Q: What does EAM (force field) give for Ta4NiAl11 (C222) (remark: doubtful: it relaxed to a cell whose proportions differ from the given one's by over 8%)?
A: The lowest q = 0 optical phonon frequency ν_opt (minus sign if imaginary) is -31.84 cm⁻¹.

Q: What does SevenNet-l3i5 (machine-learned potential) give for Sr2PbTiO6 (Amm2)?
A: The lowest q = 0 optical phonon frequency ν_opt (minus sign if imaginary) is 56.73 cm⁻¹.

Task: estimate the MACE-MPA-0 (machine-learned potential) result for Mg2HgZnO4 (Amm2).
Answer: lowest q = 0 optical phonon frequency ν_opt (minus sign if imaginary) 33.32 cm⁻¹

Task: estimate the PET-OMAD-S (machine-learned potential) result for Pt2InP (Pmn21).
Answer: lowest q = 0 optical phonon frequency ν_opt (minus sign if imaginary) 19.48 cm⁻¹

Q: What does SevenNet-l3i5 (machine-learned potential) give for 2H-germanium?
A: The lowest q = 0 optical phonon frequency ν_opt (minus sign if imaginary) is 65.70 cm⁻¹.

Task: estimate the RPBE result for Mn2PtNi (Pmmm) (+1.5% (001) biaxial strain) (remark: doubtful).
Answer: lowest q = 0 optical phonon frequency ν_opt (minus sign if imaginary) 104.8 cm⁻¹

Q: What does PBE+D3(BJ) give for α-magnesium chloride (+2.4% (0001) biaxial strain)?
A: The lowest q = 0 optical phonon frequency ν_opt (minus sign if imaginary) is 153.6 cm⁻¹.

Q: What does DFT-LDA give for ordered In0.5Ga0.5S (R3m)?
A: The lowest q = 0 optical phonon frequency ν_opt (minus sign if imaginary) is 57.99 cm⁻¹.